RuO₂ [P4₂/mnm] by BLYP -> density of states within about 0.4 eV of the Fermi level 0.693 states/eV per atom
CaNiSi₂ [C2/c], Pb_Si (4-fold site), substituted fraction x = 1/16 by DFT (r2SCAN) -> lattice constant a 4.154 Å, lattice constant b 16.84 Å, lattice constant c 3.938 Å, mean distance from the doped site to its 4 nearest neighbours 2.537 Å, change in volume per atom 3.264 %
Sc₄FeCo₃ [I4/mmm], (100) face, 8.7 Å thick film by DFT (r2SCAN) -> mean distance to the nearest neighbour 2.628 Å, distance between the film's outermost nuclei 6.825 Å, shortest distance between two atoms 2.568 Å
SrMg₃SnN₄ [Cm], (010) face, 5.2 Å thick film by DFT-PBEsol -> calculated band gap 0.0 eV
LiZnCl₃ [Cmc2₁], Ga_Zn, substituted fraction x = 1/6 by r2SCAN+D4 -> calculated widest gap near the Fermi level 2.480 eV, calculated gap between filled and empty levels 0.783 eV
CaPS3 [C2/m] by r2SCAN+D3(BJ) (remark: doubtful) -> mean electron effective mass 0.74 electron masses
WRu₃CoSi₅ [P4mm] by DFT-PBEsol -> density of states within about 0.2 eV of the Fermi level 0.476 states/eV per atom, shear modulus (Hill average) 84.98 GPa, Young's modulus (Hill average) 229.7 GPa, elastic constant C11 402.5 GPa, elastic constant C12 195.0 GPa, elastic constant C13 170.5 GPa
Hf₅Si₃ [P3̄1m], Sr_Hf (15-fold site), substituted fraction x = 1/30 by DFT-PBEsol -> substitution energy 2.4 eV
HfGaAl₂ [I4/mmm], Ga_Al×, 36-atom supercell, elemental reference states by r2SCAN+D3(BJ)-ATM -> formation energy 0.0 eV
HfTi3O8 [Immm] by DFT (r2SCAN) -> formation energy -3.4 eV per atom
PdAu₄Ag₃ [I4/mmm], (100) face, 8.1 Å thick film by DFT (r2SCAN) -> density of states within about 0.2 eV of the Fermi level 0.282 states/eV per atom
GaAl₃P₃As [Amm2], As_Al× (next to 4 P), 32-atom supercell by DFT (r2SCAN) -> mean outward shift of the defect site's first shell of neighbours 0.137 Å, largest shift of a host atom 0.143 Å